[GGA-PBEsol] CsRbOsO2F4 in Cm, (001) biaxial strain, ε = +1.5% (remark: doubtful): average ε_∞ = 2.679, static refractive index n(0) averaged over directions = 1.637
[HSE] K2TiTeO6 in Fm-3m: calculated energy band gap = 2.95 eV
[GGA-PBEsol] VCrPt4 in Pmmm, +1.5% uniaxial strain parallel to [010]: frequency of the lowest Γ-point optical mode (negative values denote imaginary frequencies) = 71.04 cm^-1
[AM05] HgMoN2 in P63mc (remark: doubtful: it includes the strain energy of another functional's geometry): ΔH_f = -0.23 eV per atom
[r²SCAN] ordered Mg0.75Hg0.25O in Cmmm (remark: doubtful): direction-averaged hole mass m_h (harmonic mean) = 1.121 m_e
[vdW-DF3-opt1] ordered NaZnP0.5As0.5 in P-6m2: calculated energy band gap = 0.65 eV
[r²SCAN] Mo2C (molybdenum hemicarbide) in R-3m: D(E) averaged from about 0.2 eV below to about 0.2 eV above E_F = 0.520 states/eV per atom, average v_F = 5.584 10⁵ m/s, orientationally averaged unscreened plasma frequency = 6.125 eV, Drude ħω_p (ab-plane component) = 6.521 eV, c-axis unscreened plasma energy = 5.243 eV, direction-averaged resistivity scaling figure of merit (ρ_0λ) = 8.210 10⁻¹⁶ Ω m²
[GGA-PBEsol] Pt3Au in P4/mmm: basal-plane ρ_e-ph at 300 K = 11.12 μΩ·cm, 300 K lattice-scattering resistivity along c = 12.77 μΩ·cm, electron-phonon coupling strength λ = 0.431, mean free path of electrons at 300 K = 6.678 nm